Simulation summary

## ZrMnPt2 (space group I4/mmm), neutral Pt-on-Zr antisite, 32-atom cell, from the pure elements
r²SCAN results
formation energy E_f: 1.26 eV

## LaYO3 (space group P-6m2, hexagonal), substitutional As impurity at the O site, on 1 of 18 sublattice sites
r²SCAN+D3(BJ) results
total spin moment ms of the cell: 1 Bohr magnetons
largest on-site spin moment: 0.506 Bohr magnetons